| Crystal | Symmetry | Functional | Result |
|---|---|---|---|
| CaSc4Al5 | P4/mmm | DFT-r2SCAN | Drude plasma frequency 3.24 eV; root mean square (RMS) electron velocity on the Fermi surface 4.40 ×10⁵ m/s; resistivity–mean free path product (ρλ) 22.0 ×10⁻¹⁶ Ω m²; minimum plasma frequency 1.96 eV; plasma frequency along the direction where it is highest 3.72 eV; ρλ along the most favorable axis 16.7 ×10⁻¹⁶ Ω m² |
| Na2Cu2ThS4 | No. 12 | DFT-r2SCAN | formation energy from the elements -1.33 eV per atom |
| NiPtAl | No. 107 | DFT-r2SCAN | C_abs/V of a small sphere in water (400–700 nm) 23 μm²/μm³; C_abs/V of a small sphere in water (700–1350 nm) 5.6 μm²/μm³ |
| RbHI | No. 12 | r2SCAN+rVV10 | ⟨q_Bader⟩(Rb) 0.84 e; ⟨q_Bader⟩(H) -0.02 e; ⟨q_Bader⟩(I) -0.82 e |